Computed values

## Ni9In2Sb (P-3m1)
PBEsol+SOC results
remark: doubtful: it includes the strain energy of another functional's geometry
E_mix (ref. Ni3In and Ni3Sb, both Pm-3m): -23.18 meV atom⁻¹